{"compound": "wolframite InTaO4", "space_group": "P2/c", "system": "(010) surface, 11.6 Å film", "method": "DFT (PBEsol)", "electron affinity [eV]": 3.96}
{"compound": "Ge2SiC", "space_group": "P3m1", "method": "DFT (PBEsol)", "density of states within about 0.2 eV of the Fermi energy [states/eV per atom]": 0.202}